First-principles data

amorphous InGaZnO4, O atom (bonded to 1 In and 2 Ga; 3.55 Å from the defect) at interstitial H (charge -1; as a hydroxyl; nearest metals Ga at 2.6 Å, Zn at 2.6 Å, Zn at 2.8 Å, In at 2.9 Å and In at 3.1 Å) by r2SCAN meta-GGA (remark: such values missed their lab check; a learned potential made the glass; metals trap two of the electrons, and in HSE06 such forms are almost never as stable as charge +1) => quadrupole coupling C_Q of ¹⁷O 6.05 MHz, field-gradient asymmetry η 0.56
1T-RhTe2 (space group P-3m1) by r2SCAN + Boltzmann transport with electron-phonon scattering (remark: this method missed its lab check on Hall coefficients for a constant mean free path; without dispersion, so weakly bound layers or chains may lie too far apart) => ordinary weak-field Hall coefficient at 295 K (negative if electron-like) (field along a) 0.587 ×10⁻¹⁰ m³/C, ordinary weak-field Hall coefficient at 295 K (negative if electron-like) (field along c) 1.02 ×10⁻¹⁰ m³/C, ordinary weak-field Hall coefficient at 295 K (negative if electron-like) (averaged over directions) 0.733 ×10⁻¹⁰ m³/C, phonon-limited Hall mobility at 295 K (from the means over directions) 1.9 cm²/(V s)
NH2/H-terminated Si(100)-(2×1) (one of each per dimer, all NH2 on the same side of the dimer row), band of the Si-N stretch of NH bonded to Hf and Si (one mode per cell) at the reacting site after the step N-H* + HfCl4 → N-HfCl3* + HCl, 1.2 nm² supercell by DFT (PBEsol) (remark: not checked against measurements; the product may have lower forms; rough, from few k-points) => infrared intensity (per cell, summed over both in-plane directions) 170 km/mol
InAs (space group F-43m, No. 216), Be_In at the (111) intrinsic stacking fault, q = -1 by HSE06 on r2SCAN geometries (VASP) (remark: not checked against measurements; uncertain by about 0.005 eV from the potential step across the fault) => segregation energy (on the site nearest the fault plane, negative if bound, from the side of the polar fault on which the guest's energy is lower) 0.050 eV, segregation energy (on the lowest site near the fault, negative if bound, from the side of the polar fault on which the guest's energy is lower) 0.031 eV